Mo(CO)6 on the (0001) face of low-quartz SiO2 bearing 9.7 geminal silanol groups per nm², molecular adsorption, coverage 0.70 nm⁻² / r2SCAN+rVV10 / Bader charge on the adsorbate (net, positive for electron loss): -0.01 e / adsorbate-induced shift of the vacuum level: -0.07 eV
reaction MoH2Cp2* → MoH2(cyclo[CCHCHCHCH])(Cp)* + H* on Si-terminated hexagonal MoSi2(10-11) / rev-vdW-DF2 / dTS(C-H), breaking bond: 1.42 Å / ν‡ (magnitude of the imaginary frequency, fixed slab): 952 cm^-1 / net QTAIM charge on the adsorbate in the transition state: -0.60 e / ZPE difference between transition state and initial state: -0.19 eV
an O vacancy near the interface of amorphous Al2O3 on amorphous SiO2, 1.2 Å into the amorphous Al2O3 from interface 1, at a site bonded to 3 Al / r2SCAN meta-GGA (remark: one site in one model; shallow levels aren't counted; a nearby site is lower; a lower state of another sort isn't counted; includes a wider rearrangement of the stack; a lower structure may be missing) / stable charge state at the VBM of amorphous Al2O3: 2 e / charge state of lowest formation energy at the conduction band minimum of amorphous Al2O3: 0.00 e
amorphous InGaZnO4 of low density (5.53 g/cm³), Ga atom (bonded to 4 O; 3.88 Å from the defect) at an O vacancy holding one H (charge -1; as H on metal; the missing O was bonded to 2 In and 1 Zn; nearest metals In at 2.0 Å, In at 2.1 Å, Zn at 2.7 Å, Zn at 3.5 Å and In at 3.6 Å) / LAK on r2SCAN geometries (remark: such values missed their lab check; a learned potential made the glass; it may ionize in a larger cell; metals trap two of the electrons, and in HSE06 such forms are almost never as stable as charge +1) / ⁷¹Ga quadrupole coupling constant (C_Q): 19.1 MHz
CH3CH(CH2)OH on the (111) surface of iridium / RPBE//rev-vdW-DF2 (remark: the same calculation in rev-vdW-DF2 missed its lab check) / formation energy w.r.t. CH4(g) + H2O(g) + H2(g): 3.07 eV
(Mg, Ti) co-doped layered hexagonal Al0.67Sc0.33N with 8.33% Mg and 8.33% Ti on the cation sites, layers held flat, fully relaxed, single Al24Sc16Ti4Mg4N48 SQS / r2SCAN+rVV10 / effective coordination of Mg atoms: 4.8 / average bond length of Mg: 2.119 Å / effective coordination of N atoms: 4.5 / average bond length of N: 2.030 Å
amorphous InGaZnO_x (In/Ga/Zn molar ratio 1/4/1), Zn atom (bonded to 4 O; 3.95 Å from the defect) at an O vacancy holding one H (charge -1; as H on metal; the missing O was bonded to 3 Ga; nearest metals Ga at 1.5 Å, Ga at 1.6 Å, Ga at 2.1 Å, Ga at 2.7 Å and Ga at 3.4 Å) / r2SCAN meta-GGA (remark: not checked against measurements; a learned potential made the glass; metals trap two of the electrons, and in HSE06 such forms are almost never as stable as charge +1; without the cell's charged background, about 0.2 eV higher per unit of positive charge; with the core hole its sign may differ) / Zn 1s binding energy shift without final-state effects, relative to the Zn average in the defect-free film: -0.24 eV / Zn 1s BE shift (initial state only, same atom, defective minus pristine): 0.02 eV
gas-phase abstraction Ru(PhEt)(chd) + CH3 → Ru(cyclo[C(CHCH3)CHCHCHCHCH])(chd) + CH4, PhEt: ethylbenzene, chd: 1,3-cyclohexadiene / ωB97X-D3(BJ) / first reactant's reacting C–H bond length: 1.10 Å / MBO of the reacting C–H bond in reactant 1: 0.94 / Hirshfeld partial charge on the Ru atom of the first reactant: 0.32 e / Hirshfeld partial charge on C at the reaction center of the first reactant: -0.07 e
the aqueous equilibrium [MoO3(C2H3O2)(OH)]²⁻ + C2H4O2 ⇌ [MoO3(C2H3O2)2(H2O)]²⁻, ligand, in any protonation state: acetate / PBE0-D3(BJ)/SMD//B3LYP-D4 with 12 explicit outer waters (remark: not checked against measurements, and ωB97M-V/SMD's mean absolute error on binding constants is 1.8 log units; a species often fell apart among outer waters) / log10 equilibrium constant (25 °C): 0.7
surface step TaH(CH3)3Cl* + H* ⟶ Ta(CH3)3Cl* + H2* on Al3Ta(110) terminated by Al / r2SCAN+rVV10//rev-vdW-DF2 (remark: this method puts whole depositions too far uphill) / surface reaction energy ΔE, each adsorbate in its own cell: 0.10 eV
amorphous InGaZnO_x (In/Ga/Zn molar ratio 10/1/1), O atom (bonded to 4 In at 2.11 to 2.30 Å) (the lower in coupling of 2 such), quenched sample no. 3, free of defects / r2SCAN with semicore states (remark: such values missed their lab check; a learned potential made the glass) / ¹⁷O quadrupole coupling C_Q (eQV_zz/h): 1.22 MHz
AlN, Au interstitial (Au_{i}), atoms exchanged with reservoirs of the pure elements / HSE06 hybrid DFT (remark: a lower state may be missing; not checked against measurements) / formation energy ΔEf with the Fermi level at the center of the bandgap: 8.35 eV / equilibrium charge state for a mid-gap Fermi level: 1 e / E_f(q = +2, EF = E_VBM): 5.36 eV / E_f(q = +1, EF = E_VBM): 5.55 eV / E_f(q = -1, EF = E_VBM): 14.06 eV
hydroxylated monoclinic ZrO2(-111) with 4.5 bridging OH nm⁻², reaction C6H11O* + H2 → C6H12O + H* at a full inhibitor layer of 3-hexyne (bound by hexyne + H* → C6H11*; 3.0 per nm²), 1.33 nm² surface unit cell, gas-phase pressure of 10 Pa / transition-state theory on rev-vdW-DF2//r2SCAN+rVV10 (remark: r2SCAN+rVV10 missed its lab check on layers' densities and losses; a higher saddle may lie on the way) / log10(net TOF / s⁻¹) at 150 °C, without competing reactions: -14.7 / log10(net TOF / s⁻¹) at 250 °C, without competing reactions: -10.6 / log10(net TOF / s⁻¹) at 350 °C, without competing reactions: -8.4 / log10(net TOF / s⁻¹) at 450 °C, without competing reactions: -7.0
Mo(110), with half a layer of O in threefold hollows (2×1), O atom (in CO; bonded to C) of reacted tricarbonyl(1,3-cyclohexadiene)ruthenium (split into C8H8O2Ru (on Mo and O) and CO (on Mo)), coverage 0.89 per nm² / r2SCAN on r2SCAN+rVV10 geometries (remark: other products may be lower) / Bader atomic charge q(O) in the electronic ground state: -1.14 e / Bader atomic charge q(O) in the core-hole final state, hole charge counted: -0.75 e / Bader electrons gained by the adsorbate upon core-hole creation (overestimates the charge transfer): 1.00
the gas-phase dissociative ionization e⁻ + AsOBr2 → AsBr2 + O⁺ + 2 e⁻ / r2SCAN-D4//ωB97X-D3(BJ) (remark: not checked against measurements) / thermodynamic threshold (T = 0 K): 17.25 eV
4H-SiC (P6_3mc, no. 186), complex of Si on the C site and an O interstitial (Si_{C}–O_{i}), 4H polytype, charge +2, on the C site with 4 Si at 1.88 to 1.90 Å, atom: C with 5 Si at 1.94 to 2.21 Å, 2.0 Å from the defect / HSE06 ΔSCF on r2SCAN geometries (remark: such values missed their lab check) / C 1s XPS chemical shift vs. the equivalent site in the defect-free crystal: 2.17 eV / ΔEB(C 1s) relative to the perfect-crystal C site average: 2.15 eV